PbBi2O6 (P42/mnm) by r²SCAN → average Bader volume of Pb 14.7 Å3, average Bader volume of Bi 15.4 Å3, average Bader volume of O 14.8 Å3